Simulation summary

transition-state theory on optB88-vdW//r²SCAN+rVV10 (no better than guessing on published processes) run on bare Ru(0001) against ZrO2(-111) (monoclinic, hydroxylated, 4.5 bridging OH per nm²), initial uptake of bis(ethylcyclopentadienyl)ruthenium after the inhibitor butylphosphonic acid (100 Pa; a full layer wherever it stays), precursor partial pressure 10 Pa (remark: r2SCAN+rVV10 missed its lab check on sticking probabilities; first steps on ideal surfaces, not a film's selectivity; this approach missed its lab check on selectivity; uptake on Ru(0001) may be too low; uptake on ZrO2 may be too low) finished: log10[uptake rate on Ru(0001) / uptake rate on ZrO2] at 150 °C = -52.0, log10[uptake rate on Ru(0001) / uptake rate on ZrO2] at 250 °C = -42.3